Computed values

CsAsSTe in #160
functional: RPA@r2SCAN
formation energy: -0.54 eV per atom

YLuPAsO8 in #119
functional: DFT-PBEsol
static dielectric constant: 9.9

4H-silicon carbide, -3.6% biaxial strain in the (0001) plane
functional: DFT-PBEsol
energy relative to the unstrained cell: 54.83 meV/atom
mean in-plane stress, positive in tension: -24.91 GPa

K2CoF2Br2 in #12
functional: HISS
theoretical band gap: 5.70 eV

TiSnS2Te2 in #5
functional: DFT-PBEsol
mean electron effective mass: 0.67 electron masses

Mg2Zn2S3Te in #38, at 2 GPa
functional: DD-r2SCANH
theoretical band gap: 2.69 eV

potassium selenate in #139, on the lattice of K2TeO4
functional: HISS
theoretical smallest direct gap: 3.086 eV

TaReMoP3 in #8
functional: DFT-r2SCAN
resistivity at 300 K: 19.7 μΩ cm

Mg3FeO4 in #221
functional: DFT (LDA)
remark: not the ground state
largest spin moment on one atom: 3.177 μB

CIn4Cl6O in #160
functional: HSE06+D3(BJ)
volume: 29.7 Å³ per atom

Ni5AuSn2 in #38
functional: DFT-PBEsol
density of states within about 0.2 eV of the Fermi level: 0.602 states/eV per atom
shear modulus (Hill average): 55.96 GPa
Young's modulus (Hill average): 152.1 GPa
Poisson's ratio (Hill average): 0.359
longitudinal speed of sound in a polycrystal: 4.753 km/s
transverse speed of sound in a polycrystal: 2.229 km/s

Rb2TlCO3F in #11
functional: SG4
mean electron effective mass: 0.94 electron masses